According to DFT (PBEsol), LaMn₂SiGeC (space group P4mm) has a B_0 of 170 GPa.
At the SG4 level, Zr₄C₂NO (space group R-3m) shows an average volume per atom of 12 Å^3/atom.